Simulation summary

Within rev-vdW-DF2, the reaction Ir(EtCp)(cod)* → Ir(cyclo[CCH2CH2CHCHCH2CH2CH])(EtCp)* + H* on Ir(100) (cod: 1,5-cyclooctadiene) (remark: this method missed its lab check) is found to have an intrinsic activation energy of the surface step, from the adsorbed reactant of 0.67 eV and a transition-state energy relative to the gas-phase reactant of -1.13 eV.
the reaction Rh(acac)(cod)* → Rh(acac)* + cod* on Rh(111) precovered with 5.1 O per nm² (1.57 nm² cell, acac: acetylacetonate, cod: 1,5-cyclooctadiene) was studied in r²SCAN+rVV10//rev-vdW-DF2 (remark: the same calculation in rev-vdW-DF2 missed its lab check on clean surfaces' barriers; the barrier may be far too high, as the path may not begin at the reactant's lowest pose; only an estimate, as no saddle converged; the slab's lower magnetic state isn't used), where its intrinsic activation energy of the surface step, from the adsorbed reactant equals 2.11 eV.
the reaction AlH3(N(CH3)3)* → AlH2(N(CH3)3)* + H* on Mo(110) precovered with 2.9 (CH3)3CN per nm² (periodic surface cell of 1.75 square nanometres) was studied in optB88-vdW//rev-vdW-DF2 (remark: the same calculation in rev-vdW-DF2 missed its lab check on clean surfaces' barriers; it may split as it lands), where its intrinsic activation energy of the surface step, from the adsorbed reactant equals 0.21 eV.
Within RPBE//rev-vdW-DF2, CH3OH* → CH2OH* + H* on Ru(0001) with 1.3 2,4-dimethylpentadienyl ligands per nm² preadsorbed (1.59 nm² cell, dmpd: 2,4-dimethylpentadienyl) is found to have an intrinsic activation energy of the surface step, from the adsorbed reactant of 0.87 eV and a reverse reaction barrier with respect to separately adsorbed products of 0.81 eV.